Computed values

Rb2PbSn (C2/c) / r2SCAN+rVV10 / volume per atom: 43 Å^3/atom
PdGaF<sub>7</sub> (palladium gallium fluoride) (C222<sub>1</sub>, no. 20) / r2SCAN+rVV10 / volume per atom: 11 Å^3/atom
AlMo2N5 (P63/mmc) / DFT-r2SCAN / volume per atom: 12 Å^3/atom
Ba<sub>2</sub>TaO<sub>5</sub> (barium tantalum oxide) (P1, no. 1) / DFT-r2SCAN / volume per atom: 16 Å^3/atom
MnFe3In3GaO12 (Cmcm) / r2SCAN+U / volume per atom: 11 Å^3/atom
Mn<sub>2</sub>ZrGa intermetallic (Fm-3m, no. 225) / DFT-r2SCAN / volume per atom: 16 Å^3/atom
Ti<sub>2</sub>TaN<sub>2</sub> (titanium tantalum nitride) (Cmce, no. 64) / DFT-r2SCAN / volume per atom: 11 Å^3/atom
Nb<sub>5</sub>VS<sub>8</sub> (niobium vanadium sulfide) (Pbam, no. 55) / DFT-r2SCAN / volume per atom: 18 Å^3/atom